compound & theory & remark & distance from the Pb atom to its nearest neighbour, Se (charge +1) [Å] & Bader charge of the Pb atom (charge +1) [e] & distance from the Pb atom to its nearest neighbour, Se (charge 0) [Å] & Bader charge of the Pb atom (charge 0) [e] & net spin moment (charge -1) [μB] & distance from the Pb atom to its nearest neighbour, Se (charge -1) [Å] \\
\hline
Pb on W's site in free-standing monolayer 2H-WSe2 & DFT-HSE06 & such sites, shapes and spins missed their lab check & 2.74 & 1.00 & 2.74 & 0.96 & 1 & 2.71 \\